DFT results

Task: estimate the HSE06 hybrid DFT result for Sb on the Si site near the interface of SiO2 on Si3N4 (distance to interface 2 = 1.3 Å, in a-SiO2, nearest neighbors 1 × N, 3 × O) (remark: one site in one model; this method missed its lab check).
Answer: thermodynamic charge-state transition energy (+1/0) measured from the valence band top of amorphous Si3N4 0.29 eV, energy from the +1/0 transition level up to the amorphous Si3N4 CBM 4.15 eV, thermodynamic charge-state transition energy (+1/0) measured from the valence band top of amorphous SiO2 2.63 eV, energy from the +1/0 transition level up to the amorphous SiO2 CBM 4.84 eV, thermodynamic charge-state transition energy (0/-1) measured from the valence band top of amorphous Si3N4 1.06 eV and energy from the 0/-1 transition level up to the amorphous Si3N4 CBM 3.39 eV